Calculated properties

At the PBEsol level, FeTi5Ge2 in P-4m2, #115 shows a magnetic moment per atom of 0.0 μ_B/atom.

According to r2SCAN+rVV10, strontium hydroxide (Sr(OH)2) in Cmc2_1, #36 has an E_f of -1.9 eV per atom. In the lab, Sr(OH)2 (Pnma) shows a formation enthalpy of -959 kJ/mol (298 K).

According to r2SCAN+U, CrAs2O7 in P2_1/c, #14 has a density of 3.91 g/cm^3.

At the HSE06 level, Cu3CsI4 in P2, #3 shows a calculated minimum direct band gap of 3.32 eV.